Computed values

With r2SCAN+rVV10, we obtain for D03 Fe3Si (110) deposited on cubic AlAs (110) (remark: this method failed a lab check: work of separation) a work of separation of 2.33 J/m².